Formula	Symmetry	Functional	400–700 nm absorption cross section per volume of a sphere in water in the small-particle limit [μm²/μm³]	700–1350 nm absorption cross section per volume of a sphere in water in the small-particle limit [μm²/μm³]
trigonal MgPd$_2$CuGa$_2$	P$\bar{3}$m1, #164	r2SCAN	27	2.6
monoclinic In$_2$Hf$_3$Se$_6$	C2/m, #12	r²SCAN+rVV10	9.1	9.6
rhombohedral GeAs$_3$	R$\bar{3}$m, #166	r²SCAN+rVV10	7.4	7.5
tetragonal YPtGa$_5$	P4/mmm, #123	r2SCAN	13	5.3
rhombohedral AgAu$_2$Cd$_4$	R$\bar{3}$m, #166	r2SCAN	20	1.5
Sc2Zn2Sn	P4/mbm	r2SCAN	15	5.2
LiYPt2Ge2	P-3m1	r2SCAN	27	5.0
tetragonal TiNb$_2$Pt	P4$_2$/mmc, #131	r2SCAN	11	2.8